Simulation summary

[HSE] monoclinic ZnGaInO4 (P2/m), vanadium-for-gallium substitution, Ga and Zn ordered in rows, charge +1, spin 1/2, about Cs symmetry, nucleus: In with 6 O at 2.14 to 2.22 Å, 3.63 Å from the atom with the most spin, mean of 2 alike (remark: the isotropic part lacks core polarization): Fermi contact hyperfine parameter a of ¹¹⁵In = 40.5 MHz, b(¹¹⁵In) (A∥ = a + 2b) = 2.14 MHz
[r2SCAN on HSE06 geometries] bixbyite In2O3 (Ia-3), Y on In's site, charge +1, spin 1/2, on the In site with 6 O at a mean 2.19 Å, about C2 symmetry, nucleus: In with 6 O at 2.12 to 2.23 Å, 4.96 Å from the atom with the most spin, mean of 2 alike (remark: the isotropic part lacks core polarization): Fermi contact hyperfine parameter a of ¹¹⁵In = -19.0 MHz, b(¹¹⁵In) (A∥ = a + 2b) = 0.59 MHz
[PBEsol on HSE06 geometries] diamond cubic Si, indium-vacancy complex (In_Si–V_Si), charge 0, spin 1/2, about C2h symmetry, nucleus: In with 6 Si at 2.85 to 2.87 Å, part of the defect, 2.85 Å from the atom with the most spin (remark: sensitive to the k-mesh; the isotropic part lacks core polarization): Fermi contact hyperfine parameter a of ¹¹⁵In = -149 MHz, b(¹¹⁵In) (A∥ = a + 2b) = -0.54 MHz
[DD-PBE0 on HSE06 geometries] zinc-blende InP (F-43m), indium–phosphorus divacancy (V_In–V_P), charge -1, spin 1/2, about C3v symmetry, nucleus: In with 4 P at 2.56 to 2.58 Å, 4.01 Å from the atom with the most spin, mean of 6 alike (remark: this charge is never the stable one; the isotropic part lacks core polarization): Fermi contact hyperfine parameter a of ¹¹⁵In = 37.9 MHz, b(¹¹⁵In) (A∥ = a + 2b) = 2.39 MHz